{"compound": "gallium zinc oxide (amorphous, 1 Ga per 1 Zn)", "system": "Zn atom (bonded to 4 O at 1.96 to 2.12 Å), quenched, defect-free, sample ID 8", "method": "HSE06 on r²SCAN geometries", "remark": "such values missed their lab check; a learned potential made the glass", "⁶⁷Zn quadrupolar coupling constant C_Q [MHz]": -18.5}
{"compound": "monoclinic (P21/c) HfO2 with Al on 6.25% of the cation sites and H on 3.12% of the anion sites", "system": "stress-free, one quasi-random Hf30Al2O62H2 cell", "method": "r²SCAN+rVV10", "volumetric mass density [g cm⁻³]": 9.792, "effective polar optical phonon frequency [1/cm]": 356}
{"compound": "indium gallium oxide (amorphous, 1 In per 1 Ga)", "system": "O atom (bonded to 3 In and 1 Ga; 3.29 Å from the defect) at interstitial H (charge -1; as H on metal; nearest metals Ga at 1.7 Å, Ga at 2.0 Å, In at 3.1 Å, In at 3.1 Å and In at 3.3 Å)", "method": "HSE06 on r²SCAN geometries", "remark": "such values missed their lab check; a learned potential made the glass; usually not the lowest form at this charge", "¹⁷O QCC (C_Q) [MHz]": 1.75}
{"compound": "(001) facet of monoclinic HfO2 hydroxylated to 7.6 bridging OH sites per nm²", "system": "band of the bend of OH bonded to two Hf (the highest in wavenumber of 4 such; 2 modes per cell) at the reacting site after the step O-H* + O-HfCl3* → (O)2HfCl2* + HCl (earlier: HfCl4 binds at O-H and loses Cl as HCl; one surface proton had also moved), supercell cross-section 1.1 nm²", "method": "r²SCAN+rVV10", "remark": "such values missed their lab check in r2SCAN+rVV10; the product may have lower forms", "harmonic frequency ω of the band's lowest-frequency mode [1/cm]": 1147, "highest harmonic frequency in the band [1/cm]": 1167}
{"compound": "gallium zinc oxide (amorphous, 5 Ga per 1 Zn)", "system": "Ga atom (bonded to 4 O; 3.74 Å from the defect) at an O vacancy holding one H (charge +1; as H on metal; the missing O was bonded to 3 Ga; nearest metals Ga at 1.9 Å, Ga at 2.0 Å, Ga at 2.3 Å, Ga at 3.4 Å and Ga at 3.4 Å)", "method": "r²SCAN", "remark": "not checked against measurements; a learned potential made the glass; without the cell's charged background, about 0.2 eV higher per unit of positive charge; with the core hole its sign may differ", "initial-state ΔBE(Ga 1s) vs. the Ga mean in the defect-free film [eV]": 0.04, "initial-state Ga 1s core-level binding energy shift relative to the same atom in the defect-free structure [eV]": 0.33}
{"compound": "reaction Ti(N(CH3)2)2Cl2* → Ti(N(CH3)2)2Cl* + Cl* on Al-terminated Al3Ti(110) precovered with 2.9 N(CH3)2 per nm²", "system": "cell cross-section 1.4 nm^2", "method": "harmonic transition-state theory on optB88-vdW//rev-vdW-DF2", "remark": "the same calculation in rev-vdW-DF2 missed its lab check on clean surfaces' barriers; the barrier may be too high, as the path starts above the reactants' lowest state; the program warned about an electronic state; the layer rearranges into a higher form than its reference, and a lower one may exist; may be too fast, as any rise to the separated fragments isn't counted", "log10 of the unblocked reaction probability per gas-surface encounter at 300 °C (no blocking by the layer)": -8.2}
{"compound": "SiH3 on F-precovered Ir(211) (14.6 F/nm²)", "system": "cell cross-section 1.09 nm^2", "method": "rev-vdW-DF2", "remark": "the layer has a lower arrangement that the search missed", "shortest Si–Ir bond length between adsorbate and surface [Å]": 2.42, "shortest H–Ir bond length between adsorbate and surface [Å]": 1.66, "maximum Si-H bond length within the adsorbate [Å]": 1.83}
{"compound": "second transition state in the aqueous oxidation of the Si-Si bond of Si(OH)3-Si(GeH3)3 (a cluster model of SiGe) by HO2⁻", "system": "3 further explicit waters, etchant at 1 mol/L, multistep oxidation; at this point: Si-O forms, Si-Si breaks, O-O breaks and 2 H transfers", "method": "B3LYP-D4/C-PCM", "interatomic distance r(Si-Si) for the bond to the departing group [Å]": 2.470, "magnitude of the imaginary vibrational frequency [1/cm]": 448}